We ran r2SCAN+rVV10 on CaGa2I6 (R-3) and found that its E_f is -0.9 eV/atom.
When Cd4BeSe5 (I-4) is calculated with r²SCAN, the E_f is -0.8 eV/atom.
When Sr2Ga3Ge (Fmmm) is calculated with r²SCAN, the E_f is -0.6 eV/atom.
When PuCu4Ga (Cmmm) is calculated with r²SCAN, the E_f is -0.2 eV/atom.
When Ta2OsAl3 (P63/mmc) is calculated with r²SCAN, the E_f is -0.5 eV/atom.
We ran r²SCAN on Mg4Sb2O9 (P-3c1) and found that its E_f is -2.4 eV/atom.
When SrAg5In7 (Imm2) is calculated with r2SCAN+rVV10, the E_f is -0.2 eV/atom.
When CsNaSi2O5 (Pna21) is calculated with r²SCAN, the E_f is -2.7 eV/atom.
When Mg3ZrZn4 (P4/mmm) is calculated with r²SCAN, the E_f is -0.2 eV/atom.
When Ta2GaAl (P63/mmc) (spin-paired calculation) is calculated with r²SCAN, the E_f is 0.3 eV/atom.
We ran HSE06+D3 on AsSO4F3 (P212121) and found that its E_f is -1.6 eV/atom.
We ran r2SCAN+rVV10 on GdMgNi3B (P6/mmm) and found that its E_f is -0.4 eV/atom.